rutile hafnium(IV) oxide
functional: LDA
average electronic part of the relative permittivity: 4.650
long-wavelength refractive index n∞ averaged over polarisation directions: 2.156
signed birefringence (nε − nω): 0.133
measured: HfO2 (phase not stated): electronic permittivity = 4 (from refractive index squared), refractive index = 1.95 (infrared)

Ba3Zr2TiO9 (space group P4/mmm)
functional: PBEsol
heat of formation: -3.30 eV atom⁻¹

ordered In0.5Ga0.5Se (space group R3m)
functional: SevenNet-l3i5+D3(BJ) (machine-learned potential)
cell volume per atom: 26.9 Å³/atom

HfWO5 (space group Pmc21)
functional: PBE
remark: doubtful
hole conductivity effective mass (directional harmonic mean): 4.959 m0

Ba2ScVN4 (space group P4mm)
functional: PBE
cell volume per atom: 16.6 Å³/atom

GeZrO4 (space group R-3m), on the lattice of HfZrO4
functional: PBEsol
calculated band gap: 1.22 eV

CdBi2Te4, nanosheet
functional: r²SCAN
mean distance to the closest neighbouring atom: 3.049 angstrom
thickness between the outermost atoms: 10.92 angstrom
unit-cell edge length a: 4.399 angstrom
avg. NN distance at the Cd site (6 neighbors): 3.044 angstrom

ordered GaP0.5Sb0.5 (space group P-4m2)
functional: optB88-vdW
remark: without LO-TO splitting
ω_max(Γ): 311 1/cm

BaCaBi2Sb2 (space group Cm)
functional: PET-OMAD-S (machine-learned potential)
lowest zone-center optical phonon frequency (negative if imaginary): 33.38 1/cm

2H-SiC (space group P63mc), started as wurtzite
functional: rev-vdW-DF2
heat of formation: -0.25 eV atom⁻¹
measured: SiC (3C, F-43m): formation enthalpy = -66.9 kJ/mol (300 K)

SrPbTi2O6 (space group I4mm)
functional: PBEsol
remark: doubtful
first-shell Ti bond distance (max.): 2.170 angstrom

ordered Cd0.2Hg0.8S (space group Imm2)
functional: Stillinger-Weber (force field)
lowest zone-center optical phonon frequency (negative if imaginary): 50.07 1/cm

WSiC2 (space group P3m1), P3m1 atomic arrangement with 38% mixed pairs
functional: SevenNet-l3i5 (machine-learned potential)
heat of formation: 0.20 eV atom⁻¹

Sr2TiSnO6 (space group P4/mmm)
functional: r²SCAN
calculated direct gap Eg,dir: 2.805 eV

Ru2PtNiSi8 (space group R3m)
functional: r²SCAN
heat of formation: -0.35 eV atom⁻¹

AlB5N3P3 (space group C2)
functional: GFN1-xTB (tight binding)
calculated direct gap Eg,dir: 1.728 eV

Li5ZrNAs2 (space group P4/mmm)
functional: PBEsol
mass density: 3.588 g/cc
mean distance to the closest neighbouring atom: 2.240 angstrom
unit-cell edge length a: 5.606 angstrom
c-axis length: 4.268 angstrom
avg. NN distance at the Zr site (2 neighbors): 2.134 angstrom

ScGe2SbTe5 (space group P3m1)
functional: LDA
remark: doubtful: the gap is so narrow that the bands may be inverted
electron band mass: 0.19 m0

HfSi2O6 (space group C2)
functional: PBEsol
calculated direct gap Eg,dir: 5.314 eV

Zr2VIn2 (space group P4/mbm)
functional: PBE
heat of formation: 0.01 eV atom⁻¹

LaCu2 (space group P6/mmm)
functional: PET-OMat-S (machine-learned potential)
remark: without LO-TO splitting
ω_max(Γ): 177 1/cm

Na3MnIn2 (space group Fd-3m)
functional: PBE
net magnetization: 0.62 Bohr magnetons per atom

GeSnS2Se2, nanosheet, +2.4% in-plane biaxial strain
functional: r²SCAN
calculated band gap: 0.60 eV

K2TaNbO6 (space group P4/mmm)
functional: PBEsol
remark: without LO-TO splitting
ω_max(Γ): 819 1/cm